PBEsol run on LaNbO₄ [Pmn2₁, No. 31] finished: crystal density = 5.360 g/cm3, avg. NN distance rNN = 2.019 Å, lattice parameter a = 3.652 Å, cell length b = 9.425 Å, c-axis length = 5.324 Å, ⟨d⟩ from the La site to its 7 NNs = 2.592 Å [measured: LaNbO4 (monoclinic, C2/c): density 5.906 g/cm³ (powder, X-ray density, XRD unit cell)]
PBE run on MgAg2 [C2/c] finished: crystal density = 7.303 g/cm3, avg. NN distance rNN = 2.870 Å, lattice parameter a = 8.670 Å, cell length b = 5.161 Å, c-axis length = 6.043 Å, β (conventional cell) = 126.1 degrees
LDA run on PbPt₃S₄ [Pmmm, No. 47] finished: crystal density = 9.360 g/cm3, avg. NN distance rNN = 2.354 Å, lattice parameter a = 3.439 Å, cell length b = 3.555 Å, c-axis length = 13.36 Å, ⟨d⟩ from the Pb site to its 4 NNs = 2.817 Å
PBEsol run on Ni₃Pb₂ [R3̄m, No. 166] finished: crystal density = 12.05 g/cm3, avg. NN distance rNN = 2.597 Å, lattice parameter a = 5.355 Å, c-axis length = 19.66 Å, ⟨d⟩ from the Ni site to its 11 NNs = 2.672 Å
PBE run on Fe2P-type BaCl₂ finished: crystal density = 3.848 g/cm3, avg. NN distance rNN = 3.169 Å, lattice parameter a = 8.140 Å, c-axis length = 4.697 Å, average distance from the Cl site to its first coordination shell = 3.437 Å [measured: a = 8.113, c = 4.675 Å (hexagonal); BaCl2 (α, Pnma): density 3.86 g/cm³]
rev-vdW-DF2 run on Sn₈SSe₇ [Pm, No. 6] finished: crystal density = 5.921 g/cm3, avg. NN distance rNN = 2.758 Å, lattice parameter a = 8.847 Å, cell length b = 4.183 Å, c-axis length = 11.63 Å, β (conventional cell) = 90.01 degrees
r2SCAN run on AuBr [Fm3̄m, No. 225] finished: crystal density = 9.688 g/cm3, avg. NN distance rNN = 2.874 Å, lattice parameter a = 5.747 Å, ⟨d⟩ from the Au site to its 6 NNs = 2.874 Å [measured: AuBr (phase not stated): density 7.9 g/cm³]
PBE run on KScZr2O6 [Pmm2] finished: crystal density = 4.052 g/cm3, avg. NN distance rNN = 2.087 Å, lattice parameter a = 3.687 Å, cell length b = 7.979 Å, c-axis length = 5.050 Å, ⟨d⟩ from the Zr site to its 5 NNs = 2.043 Å
r2SCAN run on CSi₇ [Amm2, No. 38] finished: crystal density = 2.485 g/cm3, avg. NN distance rNN = 2.143 Å, lattice parameter a = 3.646 Å, cell length b = 7.356 Å, c-axis length = 10.39 Å, ⟨d⟩ from the C site to its 4 NNs = 2.064 Å
PBEsol run on Hf8Si7Ge [C2/m] finished: crystal density = 10.25 g/cm3, avg. NN distance rNN = 2.691 Å, cell length b = 7.719 Å, c-axis length = 8.560 Å, β (conventional cell) = 117.8 degrees, ⟨d⟩ from the Hf site to its 12 NNs = 2.928 Å
r2SCAN run on MoPt₉ [P6̄m2, No. 187] finished: crystal density = 20.00 g/cm3, avg. NN distance rNN = 2.740 Å, lattice parameter a = 2.759 Å, c-axis length = 23.32 Å, ⟨d⟩ from the Pt site to its 12 NNs = 2.799 Å
PBEsol run on HfZr₃S₈ [C2/m, No. 12] finished: crystal density = 5.337 g/cm3, avg. NN distance rNN = 2.532 Å, lattice parameter a = 14.74 Å, cell length b = 4.691 Å, c-axis length = 6.384 Å, β (conventional cell) = 91.90 degrees
PBEsol run on Pd8GeSi7 [Cm] finished: crystal density = 7.911 g/cm3, avg. NN distance rNN = 2.435 Å, lattice parameter a = 12.21 Å, cell length b = 6.919 Å, c-axis length = 5.567 Å, β (conventional cell) = 90.03 degrees
r2SCAN run on Ga₃PAs₂ [Cc, No. 9] finished: crystal density = 4.939 g/cm3, avg. NN distance rNN = 2.393 Å, lattice parameter a = 6.848 Å, cell length b = 11.86 Å, c-axis length = 6.846 Å, β (conventional cell) = 109.4 degrees
PBE run on Cu3AgBr4 [P-43m], +2% biaxial strain in the (001) plane finished: crystal density = 4.993 g/cm3, avg. NN distance rNN = 2.532 Å, shortest bond length from Ag to its first coordination sphere = 2.714 Å, longest Ag–neighbour distance in the first coordination sphere = 2.714 Å, ε⊥ (normal to the (001) plane) = -3.119 %
r2SCAN run on TiMo [Pm3̄m, No. 221] finished: crystal density = 7.621 g/cm3, avg. NN distance rNN = 2.730 Å, lattice parameter a = 3.153 Å, shortest interatomic distance involving Mo = 2.730 Å